Computed values

We ran r²SCAN shifted to the HSE06 gap on K3Zn2PdF9 [P-3m1] and found that its direct absorption onset at α = 1 μm⁻¹ is 3.86 eV, its computed excess of the optical onset over the energy gap is 0.16 eV, its direct absorption onset at α = 10 μm⁻¹ is 4.12 eV, its direct-transition absorption coefficient α(589 nm) is 0.00 per μm and its limiting efficiency of a 0.5-micrometre-thick solar cell based on the direct absorption spectrum is 0.1 %.
When BaCoO₇YZn₃ [Cmc2₁, no. 36] is calculated with r²SCAN+U shifted to the HSE06 gap, the direct absorption onset at α = 1 μm⁻¹ is 3.20 eV, the computed excess of the optical onset over the energy gap is 0.33 eV, the direct absorption onset at α = 10 μm⁻¹ is 3.78 eV, the direct-transition absorption coefficient α(589 nm) is 0.00 per μm and the limiting efficiency of a 0.5-micrometre-thick solar cell based on the direct absorption spectrum is 3.3 %.
We ran r²SCAN+rVV10 shifted to the HSE06 gap on AsBr₆CsSn [P312, no. 149] and found that its direct absorption onset at α = 1 μm⁻¹ is 3.16 eV, its computed excess of the optical onset over the energy gap is 0.15 eV, its direct absorption onset at α = 10 μm⁻¹ is 3.93 eV, its direct-transition absorption coefficient α(589 nm) is 0.00 per μm and its limiting efficiency of a 0.5-micrometre-thick solar cell based on the direct absorption spectrum is 2.7 %.
We ran r²SCAN shifted to the HSE06 gap on BC₄N₄Tl [I4₁/a, no. 88] and found that its direct absorption onset at α = 1 μm⁻¹ is 6.26 eV, its computed excess of the optical onset over the energy gap is 0.06 eV, its direct absorption onset at α = 10 μm⁻¹ is 6.33 eV, its direct-transition absorption coefficient α(589 nm) is 0.00 per μm and its limiting efficiency of a 0.5-micrometre-thick solar cell based on the direct absorption spectrum is 0.0 %.
We ran r²SCAN+rVV10 shifted to the HSE06 gap on Rb2YGaBr6 [P21/c] and found that its direct absorption onset at α = 1 μm⁻¹ is 4.09 eV, its computed excess of the optical onset over the energy gap is 0.10 eV, its direct absorption onset at α = 10 μm⁻¹ is 4.24 eV, its direct-transition absorption coefficient α(589 nm) is 0.00 per μm and its limiting efficiency of a 0.5-micrometre-thick solar cell based on the direct absorption spectrum is 0.0 %.
When BeSe₂Zn [P3m1, no. 156] is calculated with r²SCAN shifted to the HSE06 gap, the direct absorption onset at α = 1 μm⁻¹ is 3.42 eV, the computed excess of the optical onset over the energy gap is 0.06 eV, the direct absorption onset at α = 10 μm⁻¹ is 4.68 eV, the direct-transition absorption coefficient α(589 nm) is 0.00 per μm and the limiting efficiency of a 0.5-micrometre-thick solar cell based on the direct absorption spectrum is 1.5 %.
We ran r²SCAN shifted to the HSE06 gap on Ba3Er4O9 [R32] (remark: 4f levels left out) and found that its direct absorption onset at α = 1 μm⁻¹ is 4.91 eV, its computed excess of the optical onset over the energy gap is 0.15 eV, its direct absorption onset at α = 10 μm⁻¹ is 5.14 eV, its direct-transition absorption coefficient α(589 nm) is 0.00 per μm and its limiting efficiency of a 0.5-micrometre-thick solar cell based on the direct absorption spectrum is 0.0 %.
We ran r²SCAN+rVV10 shifted to the HSE06 gap on C₁₅H₁₂Br₂N₂O₃ [Cc, no. 9] and found that its direct absorption onset at α = 1 μm⁻¹ is 3.27 eV, its computed excess of the optical onset over the energy gap is 0.09 eV, its direct absorption onset at α = 10 μm⁻¹ is 3.29 eV, its direct-transition absorption coefficient α(589 nm) is 0.00 per μm and its limiting efficiency of a 0.5-micrometre-thick solar cell based on the direct absorption spectrum is 2.4 %.
When F₈H₂SbTl [C2/m, no. 12] is calculated with r²SCAN+rVV10 shifted to the HSE06 gap, the direct absorption onset at α = 1 μm⁻¹ is 6.00 eV, the computed excess of the optical onset over the energy gap is 0.45 eV, the direct absorption onset at α = 10 μm⁻¹ is 6.20 eV, the direct-transition absorption coefficient α(589 nm) is 0.00 per μm and the limiting efficiency of a 0.5-micrometre-thick solar cell based on the direct absorption spectrum is 0.0 %.
When C₈H₂₀N₆S₂ [Cc, no. 9] is calculated with r²SCAN+rVV10 shifted to the HSE06 gap, the direct absorption onset at α = 1 μm⁻¹ is 4.78 eV, the computed excess of the optical onset over the energy gap is 0.08 eV, the direct absorption onset at α = 10 μm⁻¹ is 5.59 eV, the direct-transition absorption coefficient α(589 nm) is 0.00 per μm and the limiting efficiency of a 0.5-micrometre-thick solar cell based on the direct absorption spectrum is 0.0 %.
We ran r²SCAN+rVV10 shifted to the HSE06 gap on C₁₂H₁₇OP [P2₁, no. 4] and found that its direct absorption onset at α = 1 μm⁻¹ is 5.12 eV, its computed excess of the optical onset over the energy gap is 0.07 eV, its direct absorption onset at α = 10 μm⁻¹ is 5.30 eV, its direct-transition absorption coefficient α(589 nm) is 0.00 per μm and its limiting efficiency of a 0.5-micrometre-thick solar cell based on the direct absorption spectrum is 0.0 %.
When C₂₄H₃₈N₆O₄P₂PdS₄ [P-1, no. 2] is calculated with r²SCAN+rVV10 shifted to the HSE06 gap, the direct absorption onset at α = 1 μm⁻¹ is 3.78 eV, the computed excess of the optical onset over the energy gap is 0.53 eV, the direct absorption onset at α = 10 μm⁻¹ is 4.01 eV, the direct-transition absorption coefficient α(589 nm) is 0.00 per μm and the limiting efficiency of a 0.5-micrometre-thick solar cell based on the direct absorption spectrum is 0.5 %.
When C₁₇H₁₄BrFO₂S [P-1, no. 2] is calculated with r²SCAN+rVV10 shifted to the HSE06 gap, the direct absorption onset at α = 1 μm⁻¹ is 4.35 eV, the computed excess of the optical onset over the energy gap is 0.10 eV, the direct absorption onset at α = 10 μm⁻¹ is 4.44 eV, the direct-transition absorption coefficient α(589 nm) is 0.00 per μm and the limiting efficiency of a 0.5-micrometre-thick solar cell based on the direct absorption spectrum is 0.0 %.
When Ba₄InO₈Sb [Cmmm, no. 65] is calculated with r²SCAN shifted to the HSE06 gap, the direct absorption onset at α = 1 μm⁻¹ is 4.60 eV, the computed excess of the optical onset over the energy gap is 0.39 eV, the direct absorption onset at α = 10 μm⁻¹ is 5.21 eV, the direct-transition absorption coefficient α(589 nm) is 0.00 per μm and the limiting efficiency of a 0.5-micrometre-thick solar cell based on the direct absorption spectrum is 0.0 %.
We ran r²SCAN+rVV10 shifted to the HSE06 gap on C4H4N8O2 [P21/c] and found that its direct absorption onset at α = 1 μm⁻¹ is 3.44 eV, its computed excess of the optical onset over the energy gap is 0.13 eV, its direct absorption onset at α = 10 μm⁻¹ is 3.47 eV, its direct-transition absorption coefficient α(589 nm) is 0.00 per μm and its limiting efficiency of a 0.5-micrometre-thick solar cell based on the direct absorption spectrum is 1.4 %.
We ran r²SCAN+rVV10 shifted to the HSE06 gap on C5H5N9 [P-1] and found that its direct absorption onset at α = 1 μm⁻¹ is 3.78 eV, its computed excess of the optical onset over the energy gap is 0.03 eV, its direct absorption onset at α = 10 μm⁻¹ is 3.79 eV, its direct-transition absorption coefficient α(589 nm) is 0.00 per μm and its limiting efficiency of a 0.5-micrometre-thick solar cell based on the direct absorption spectrum is 0.3 %.
We ran r²SCAN+U shifted to the HSE06 gap on Cl₆LiMgMo [P-31c, no. 163] and found that its direct absorption onset at α = 1 μm⁻¹ is 3.89 eV, its computed excess of the optical onset over the energy gap is 0.26 eV, its direct absorption onset at α = 10 μm⁻¹ is 4.86 eV, its direct-transition absorption coefficient α(589 nm) is 0.00 per μm and its limiting efficiency of a 0.5-micrometre-thick solar cell based on the direct absorption spectrum is 0.2 %.
When K3PuP2S8 [P21/c] is calculated with r²SCAN+rVV10 shifted to the HSE06 gap, the direct absorption onset at α = 1 μm⁻¹ is 2.79 eV, the computed excess of the optical onset over the energy gap is 0.00 eV, the direct absorption onset at α = 10 μm⁻¹ is 5.25 eV, the direct-transition absorption coefficient α(589 nm) is 0.00 per μm and the limiting efficiency of a 0.5-micrometre-thick solar cell based on the direct absorption spectrum is 4.6 %.
We ran r²SCAN shifted to the HSE06 gap on NaO₉P₃Pb [P-1, no. 2] and found that its direct absorption onset at α = 1 μm⁻¹ is 6.28 eV, its computed excess of the optical onset over the energy gap is 0.13 eV, its direct absorption onset at α = 10 μm⁻¹ is 6.52 eV, its direct-transition absorption coefficient α(589 nm) is 0.00 per μm and its limiting efficiency of a 0.5-micrometre-thick solar cell based on the direct absorption spectrum is 0.0 %.
When Cl₃Np [Cmcm, no. 63] is calculated with r²SCAN+rVV10 shifted to the HSE06 gap, the direct absorption onset at α = 1 μm⁻¹ is 3.47 eV, the computed excess of the optical onset over the energy gap is 0.09 eV, the direct absorption onset at α = 10 μm⁻¹ is 4.39 eV, the direct-transition absorption coefficient α(589 nm) is 0.00 per μm and the limiting efficiency of a 0.5-micrometre-thick solar cell based on the direct absorption spectrum is 1.2 %.
When B₂GdO₆Rb₃ [P-3m1, no. 164] is calculated with r²SCAN shifted to the HSE06 gap, the direct absorption onset at α = 1 μm⁻¹ is 5.49 eV, the computed excess of the optical onset over the energy gap is 1.13 eV, the direct absorption onset at α = 10 μm⁻¹ is 6.66 eV, the direct-transition absorption coefficient α(589 nm) is 0.00 per μm and the limiting efficiency of a 0.5-micrometre-thick solar cell based on the direct absorption spectrum is 0.0 %.
We ran r²SCAN shifted to the HSE06 gap on K2Cu(CO3)2 [Fdd2] and found that its direct absorption onset at α = 1 μm⁻¹ is 4.06 eV, its computed excess of the optical onset over the energy gap is 0.17 eV, its direct absorption onset at α = 10 μm⁻¹ is 4.09 eV, its direct-transition absorption coefficient α(589 nm) is 0.00 per μm and its limiting efficiency of a 0.5-micrometre-thick solar cell based on the direct absorption spectrum is 0.0 %.
We ran r²SCAN shifted to the HSE06 gap on SrPo(BO3)2 [R-3] and found that its direct absorption onset at α = 1 μm⁻¹ is 4.90 eV, its computed excess of the optical onset over the energy gap is 0.03 eV, its direct absorption onset at α = 10 μm⁻¹ is 5.04 eV, its direct-transition absorption coefficient α(589 nm) is 0.00 per μm and its limiting efficiency of a 0.5-micrometre-thick solar cell based on the direct absorption spectrum is 0.0 %.
When SrNi2TeO6 [R3] is calculated with r²SCAN+U shifted to the HSE06 gap, the direct absorption onset at α = 1 μm⁻¹ is 4.08 eV, the computed excess of the optical onset over the energy gap is 0.50 eV, the direct absorption onset at α = 10 μm⁻¹ is 4.67 eV, the direct-transition absorption coefficient α(589 nm) is 0.00 per μm and the limiting efficiency of a 0.5-micrometre-thick solar cell based on the direct absorption spectrum is 0.1 %.